Computed values

Calculations on Rb substituting for Cs in Cs2PtSSe (Imm2) (12.5% Rb) with HSE06 yield a calculated maximum gap around the Fermi energy of 2.200 eV and a calculated gap between the highest occupied and lowest unoccupied levels of 2.200 eV.